Simulation summary

## MgY₂Rh [P4/mmm]
r2SCAN results
lattice parameter along the a axis: 3.503 Å
lattice parameter c: 7.821 Å

## Mg₉LaSc₂ [C2/m]
r2SCAN results
lattice parameter along the a axis: 10.31 Å
unit-cell parameter b: 5.952 Å
lattice parameter c: 10.27 Å

## MgZnGa₄O₈ [C2/m], Cd-for-Ga substitution (4-fold site), sublattice concentration 1/8
r2SCAN results
lattice parameter along the a axis: 10.31 Å
unit-cell parameter b: 5.939 Å
lattice parameter c: 5.883 Å
average distance from the impurity site to the 4 nearest atoms: 2.100 Å
volume change per atom: 3.490 %

## Ge3Zr2TiO9 [P3], Ga substituting for Ge (site 2 of 3), 1 in 9
HSE06 results
lattice parameter along the a axis: 5.685 Å
lattice parameter c: 7.276 Å
average distance from the impurity site to the 3 nearest atoms: 1.977 Å
volume change per atom: 0.123 %

## Ge₃Si₃N₈ [P3], Sn-for-Ge substitution (site 1 of 2), sublattice concentration 1/6
r2SCAN results
lattice parameter along the a axis: 8.037 Å
lattice parameter c: 5.852 Å
average distance from the impurity site to the 4 nearest atoms: 1.997 Å
volume change per atom: 2.518 %

## Ge3Se2Te [P3m1]
r2SCAN+rVV10 results
lattice parameter along the a axis: 4.002 Å
lattice parameter c: 10.56 Å

## SrBi2S4 [Cmcm], As substituting for S (next to 4 Bi), 1 in 16
r2SCAN results
remark: doubtful: the cell's symmetry or starting geometry may have kept it from a lower structure
lattice parameter along the a axis: 4.060 Å
unit-cell parameter b: 13.38 Å
lattice parameter c: 13.74 Å
average distance from the impurity site to the 4 nearest atoms: 2.917 Å
volume change per atom: 1.135 %

## face-centered cubic Ir, substitutional Na dopant, sublattice concentration 1/27
r2SCAN results
lattice parameter along the a axis: 3.848 Å
average distance from the impurity site to the 12 nearest atoms: 2.729 Å
volume change per atom: 0.262 %